{"formula": "Sr2SiCO6", "sg": "R32", "case": "under biaxial strain of +3% in the (0001) plane, other dimensions fixed", "xc": "PET-OMat-S (machine-learned potential)", "lowest zone-centre optic mode frequency (negative when imaginary) [1/cm]": 99.46}
{"formula": "ordered Ge0.75Si0.25", "sg": "C2/m", "case": "uniaxial strain ∥ [001]: +1%", "xc": "DFT (LDA)", "mean atomic volume [Å³/atom]": 22}
{"formula": "ordered La2Hf0.5Ti1.5O7", "sg": "R-3m", "case": "under biaxial strain of -3.6% in the (0001) plane, other dimensions fixed", "xc": "DFT-PBE", "remark": "doubtful", "electron effective mass [mₑ]": 1.09}
{"formula": "Ca3PI3", "sg": "Pm-3m", "xc": "DFT-PBE", "orientationally averaged effective hole mass (harmonic average) [mₑ]": 0.385, "G_H [GPa]": 19.69, "aggregate Young's modulus Y (VRH) [GPa]": 48.84, "second-order elastic constant C11 [GPa]": 71.31, "second-order elastic constant C12 [GPa]": 11.27}
{"formula": "Mo3Nb", "sg": "Cmmm", "xc": "DFT-PBEsol", "remark": "without LO-TO splitting", "highest Γ-point phonon frequency [1/cm]": 264}
{"formula": "YSc2InN4", "sg": "P4mm", "xc": "revPBE", "orientationally averaged effective hole mass (harmonic average) [mₑ]": 0.395}
{"formula": "AlY3O6", "sg": "R3", "xc": "DFT-PBEsol", "remark": "doubtful", "orientationally averaged effective hole mass (harmonic average) [mₑ]": 2.117}
{"formula": "ReSn2TaS8", "sg": "P2/m", "xc": "PET-OMat-S (machine-learned potential)", "remark": "doubtful: it includes the strain energy of another functional's geometry", "heat of formation [eV per atom]": -0.5}
{"formula": "MoCoSi", "sg": "F-43m", "case": "on the lattice of HfCoSi", "xc": "DFT-PBE", "remark": "doubtful", "DOS spin polarization near E_F [%]": 63.75}
{"formula": "Pt5Pd4Fe2Mn", "sg": "Pmm2", "case": "uniaxial strain ∥ [010]: +2%", "xc": "DFT-PBEsol", "d_max from Pd to its first coordination shell [Å]": 2.762, "average transverse strain [%]": -0.710}
{"formula": "PbSiC2", "sg": "P-4m2", "xc": "DFT-PBE", "mean atomic volume [Å³/atom]": 14}
{"formula": "BiPd", "sg": "P63/mmc", "xc": "DFT-PBEsol", "basal-plane resistivity scaling figure of merit (ρ_0λ) [10⁻¹⁶ Ω m²]": 9.473, "c-axis resistivity scaling figure of merit (ρ_0λ) [10⁻¹⁶ Ω m²]": 10.90}
{"formula": "Sr2CdGeO5", "sg": "Pmm2", "xc": "DFT-r2SCAN", "heat of formation [eV per atom]": -2.1}
{"formula": "ordered Cd0.25Zn0.75Te", "sg": "P3m1", "case": "under biaxial strain of +2.4% in the (0001) plane, other dimensions fixed", "xc": "DFT (LDA)", "electron effective mass [mₑ]": 0.06}
{"formula": "NiMn2TeO6", "sg": "P21/c", "xc": "DFT-r2SCAN", "maximum site-projected spin moment [μB]": 4.540}
{"formula": "Zn3GeO4", "sg": "Cm", "xc": "SevenNet-0 (machine-learned potential)", "remark": "doubtful: it includes the strain energy of another functional's geometry", "heat of formation [eV per atom]": -1.3}
{"formula": "ordered Cd0.25Hg0.25Zn0.5S", "sg": "P3m1", "case": "+2.4% (0001) biaxial strain", "xc": "DFT-r2SCAN", "theoretical band-gap energy [eV]": 1.2}
{"formula": "AgSbTeSe", "sg": "R3m", "case": "on the lattice of AuSbTeSe", "xc": "DFT-PBEsol", "theoretical band-gap energy [eV]": 0.0}
{"formula": "TiMoS4", "sg": "P2/m", "xc": "PBE+D3(BJ)", "mean atomic volume [Å³/atom]": 18}
{"formula": "VAg2MgF7", "sg": "Imma", "xc": "PBE+U", "lattice parameter along the a axis [Å]": 7.592, "unit cell dimension b [Å]": 10.47, "lattice constant c [Å]": 7.711}
{"formula": "FeMo4Se8", "sg": "F-43m", "xc": "MACE-MPA-0 (machine-learned potential)", "heat of formation [eV per atom]": -0.5}
{"formula": "Sc2MnFeO6", "sg": "Fm-3m", "xc": "DFT-PBE", "electronic density of states near the Fermi level (within about 0.2 eV) [states/eV per atom]": 0.468, "DOS spin polarization near E_F [%]": -40.43, "maximum site-projected spin moment [μB]": 2.842}
{"formula": "InYBa2Se5", "sg": "Cmc21", "case": "+3% (001) biaxial strain", "xc": "DFT-PBEsol", "electron effective mass [mₑ]": 0.20}
{"formula": "wurtzite BP", "sg": "P63mc", "xc": "DFT (LDA)", "bulk modulus [GPa]": 177, "measured": "BP (F-43m): bulk modulus = 173 GPa"}
{"formula": "LuNaS2", "sg": "R-3m", "xc": "DFT-r2SCAN", "orientationally averaged effective hole mass (harmonic average) [mₑ]": 0.527}
{"formula": "CdMgNF", "sg": "P3m1", "xc": "DFT-PBEsol", "remark": "without LO-TO splitting", "highest Γ-point phonon frequency [1/cm]": 562}
{"formula": "ordered Ge0.625Si0.375", "sg": "P3m1", "case": "+2.4% (0001) biaxial strain", "xc": "PET-OMat-S (machine-learned potential)", "ΔE vs. the undeformed cell [meV per atom]": 12.86, "direction-averaged in-plane stress σ_ip (positive for tension) [GPa]": 3.624}
{"formula": "Ga2Al5As5Sb2", "sg": "R3m", "xc": "DFT-PBEsol", "remark": "without LO-TO splitting", "highest Γ-point phonon frequency [1/cm]": 369}
{"formula": "ordered Ga0.5In0.5N", "sg": "R-3m", "case": "in the ScInN2 lattice", "xc": "PET-OMat-S (machine-learned potential)", "lowest zone-centre optic mode frequency (negative when imaginary) [1/cm]": -61.45}
{"formula": "In2Al3BN6", "sg": "Cm", "xc": "PET-MAD-S 1.6 (machine-learned potential)", "lowest zone-centre optic mode frequency (negative when imaginary) [1/cm]": -309.1}
{"formula": "PtCo6Fe", "sg": "P4/mmm", "case": "+1.5% (110) biaxial strain", "xc": "EAM (force field)", "ΔE vs. the undeformed cell [meV per atom]": 4.095, "direction-averaged in-plane stress σ_ip (positive for tension) [GPa]": 3.806}
{"formula": "Mo4S5Se3", "sg": "Pm", "case": "Pm order with 50% unlike pairs", "xc": "DFT-PBE", "remark": "doubtful: it includes the strain energy of another functional's geometry", "heat of formation [eV per atom]": -0.8}